Q: What does optPBE-vdW give for Na substituting for Ba (site 2 of 4) in Ba5CrN5 (space group C2/m) (1 in 20)?
A: The net spin moment of the cell is 1 μB and the largest spin moment on one atom is 0.029 μB.

Q: What does SCAN+rVV10 give for neutral phosphorus on the aluminum site (P_Al) (next to 1 P and 3 Sb) in monoclinic ordered AlP0.4As0.2Sb0.4 (space group Cm, no. 8) (30-atom cell)?
A: The net spin moment of the cell is 0.000 μB and the largest spin moment on one atom is 0.000 μB.

Task: estimate the TASK result for a neutral native calcium interstitial (Ca_i) in cubic calcium zirconium selenide (Ca6ZrSe8) (space group Fm-3m, no. 225) (30-atom cell) (remark: doubtful).
Answer: net spin moment of the cell 2 μB

Task: estimate the r²SCAN result for indium-site nickel (Ni_In) (3-fold site) in rhombohedral indium selenide (In3Se4) (space group R-3m, no. 166) (1 in 12) (remark: doubtful).
Answer: net spin moment of the cell 1.748 μB

Task: estimate the DFT-LDA result for Cd substituting for Li in KLiSO4 (space group P31c) (1 in 6).
Answer: net spin moment of the cell 1 μB and largest spin moment on one atom 0.220 μB

Task: estimate the GGA-PBEsol result for oxygen-site nitrogen (N_O) (site 5 of 8) in monoclinic ordered HfSn0.5Ge0.5O4 (space group Pm, no. 6) (1 in 16).
Answer: net spin moment of the cell 1 μB and largest spin moment on one atom 0.622 μB

Task: estimate the PBEsol+U result for tantalum-site manganese (Mn_Ta) (site 2 of 2) in hexagonal strontium tantalum oxide (SrTa4O11) (space group P6322, no. 182) (1 in 8).
Answer: net spin moment of the cell 2 μB and largest spin moment on one atom 2.551 μB

Q: What does r²SCAN give for bismuth-site germanium (Ge_Bi) (3-fold site) in HP-Bi2O3 (1 in 16)?
A: The net spin moment of the cell is 1 μB and the largest spin moment on one atom is 0.137 μB.

Task: estimate the WC result for Ge substituting for B in RbZn2BO3Cl2 (space group R32) (1 in 4).
Answer: net spin moment of the cell 1 μB and largest spin moment on one atom 0.171 μB

Q: What does mBEEF give for phosphorus-site selenium (Se_P) in tetragonal MoKPO5Cl (space group P4/nmm, no. 129) (1 in 4)?
A: The net spin moment of the cell is 3 μB and the largest spin moment on one atom is 0.911 μB.

Task: estimate the revTPSS result for vanadium-site titanium (Ti_V) in cubic aluminum vanadium oxide (AlVO4) (space group F-43m, no. 216) (25% Ti).
Answer: net spin moment of the cell 1 μB and largest spin moment on one atom 0.154 μB

Q: What does r²SCAN give for tin-site iron (Fe_Sn) in cubic tin sulfide (SnS2) (space group Fd-3m, no. 227) (25% Fe)?
A: The net spin moment of the cell is 2 μB and the largest spin moment on one atom is 2.065 μB.

Q: What does r²SCAN give for iron-site calcium (Ca_Fe) (next to 4 Fe and 4 Ga) in D03 GaFe3 (space group Fm-3m, no. 225) (1 in 24) (remark: doubtful)?
A: The net spin moment of the cell is 59.45 μB.

Task: estimate the GGA-PBEsol result for Ti substituting for Al in Pb2AlTaO6 (space group Fm-3m) (1 in 4) (remark: doubtful).
Answer: net spin moment of the cell 0.111 μB and largest spin moment on one atom 0.056 μB

Task: estimate the SOGGA result for a neutral La vacancy in LaCo (space group P63/mmc) (32-atom cell) (remark: doubtful).
Answer: net spin moment of the cell 7.441 μB

Q: What does MVS give for strontium-site scandium (Sc_Sr) (site 2 of 2) in rhombohedral sodium strontium thallium chloride (NaSr2TlCl6) (space group R3, no. 146) (1 in 8)?
A: The net spin moment of the cell is 0.992 μB and the largest spin moment on one atom is 0.723 μB.

Q: What does HSE give for a neutral Ca vacancy in CaHe2ZrF6 (space group Fm-3m) (40-atom cell)?
A: The net spin moment of the cell is 2 μB.

Task: estimate the r²SCAN+rVV10 result for a neutral strontium-site vacancy (V_Sr) in rhombohedral strontium lanthanum hafnium oxide (SrLa2HfO6) (space group R3, no. 146) (40-atom cell).
Answer: net spin moment of the cell 2 μB and largest spin moment on one atom 0.298 μB

Q: What does DFT-LDA give for the neutral lithium interstitial (Li_i) in orthorhombic Rb2H2SeO2Cl4 (space group Cmc21, no. 36) (44-atom cell)?
A: The net spin moment of the cell is 1 μB and the largest spin moment on one atom is 0.494 μB.

Q: What does PBEsol+D3(BJ) give for oxygen-site fluorine (F_O) (next to 3 Bi) in triclinic magnesium bismuth oxide (MgBi4O8) (space group P-1, no. 2) (1 in 16) (remark: doubtful: the moment doesn't fit the electron count, so bands are partly filled on this k-mesh)?
A: The net spin moment of the cell is 0.666 μB and the largest spin moment on one atom is 0.107 μB.

Task: estimate the GGA-PBEsol result for nitrogen-site carbon (C_N) (site 3 of 4) in trigonal In6N4PAs (space group P3m1, no. 156) (1 in 12) (remark: doubtful).
Answer: net spin moment of the cell 0.117 μB and largest spin moment on one atom 0.023 μB

Q: What does GGA-PBEsol give for a neutral phosphorus-site vacancy (V_P) (site 5 of 5) in trigonal Al5GaP5As (space group P3m1, no. 156) (48-atom cell) (remark: doubtful: the moment doesn't fit the electron count, so bands are partly filled on this k-mesh)?
A: The net spin moment of the cell is 0.778 μB and the largest spin moment on one atom is 0.063 μB.

Q: What does r²SCAN+rVV10 give for a neutral chromium-site vacancy (V_Cr) in monoclinic potassium gallium chromium oxide (KGaCr2O8) (space group C2/m, no. 12) (36-atom cell)?
A: The net spin moment of the cell is 2 μB and the largest spin moment on one atom is 0.845 μB.

Q: What does GGA-PBEsol give for Te substituting for I (site 1 of 2) in CuFeBr2I2 (space group P1) (1 in 8)?
A: The net spin moment of the cell is 1 μB and the largest spin moment on one atom is 3.464 μB.